Computed values

ThNI in #129, gap: G0W0, wavelength: 589, thickness: 500 | r²SCAN with independent particles and G0W0's gap, where absorption reaches 1 per μm (remark: by direct transitions alone, 0.84 eV above the indirect gap) | E(α = 1 μm⁻¹): 5.03 eV